tetragonal Pt2PdY (space group P4/mmm)
functional: r2SCAN
energy release (−ΔE) on reactive uptake of N2: 0.76 eV per molecule
first-step gravimetric N2 capacity: 0.7 %

tetragonal PdNdSb2 (space group P4/nmm)
functional: r2SCAN+rVV10
energy release (−ΔE) on reactive uptake of N2: 1.15 eV per molecule

Gd2Pt2BiSb (space group P-4m2)
functional: r2SCAN
energy release (−ΔE) on reactive uptake of N2: 1.62 eV per molecule
first-step gravimetric N2 capacity: 1.1 %

orthorhombic Mn2NpSi2 (space group Immm)
functional: r2SCAN
energy release (−ΔE) on reactive uptake of N2: 3.91 eV per molecule
first-step gravimetric N2 capacity: 7.2 %